We ran HSE06 ΔSCF on r2SCAN+rVV10 geometries on a surface Hf atom (bonded to 6 O, and to F of the adsorbate; 3.1 Å below the adsorbate-free surface's top heavy atom) beside intact adsorbed CF2 on amorphous HfO2 with 6.7 OH per nm² (coverage 0.84 per nm²) (remark: its lab check passed, but had no case like this; one small patch, and a learned potential made the glass; partly dissociated, with a bond stretched by over 18%; at best metastable, as a reacted form is lower; a bond of the surface opens; less sure for a transition metal in a compound) and found that its core-level Hf 4f7/2 binding-energy shift (relative to the substrate's own line) is 0.47 eV.